Calculated properties

| compound | space group | case | functional | result |
|---|---|---|---|---|
| ordered AlP0.4As0.6 | I-4m2 | +2% biaxial strain in the (110) plane | PBEsol | lowest optical-branch frequency at the BZ center (negative for an imaginary mode) 74.38 1/cm; average electronic part of the relative permittivity 9.124; long-wavelength index of refraction (isotropic average) 3.021 |
| CaAuCu | Imm2 | - | PET-OMAD-S (machine-learned potential) | lowest optical-branch frequency at the BZ center (negative for an imaginary mode) 64.53 1/cm |